rev-vdW-DF2 predicts that Al(N(CH3)2)3 adsorbed on Al-terminated RuAl(100) precovered with 16.1 O per nm² (supercell area of 1.61 nm²) (remark: the surface itself rearranges; the layer rearranges into a lower form than its reference; may include a further rebuilding of the surface) has a net Bader charge on the adsorbate of 0.07 e, a work function change on adsorption of -0.96 eV and a highest harmonic wavenumber of the adsorbate of 3056 cm-1.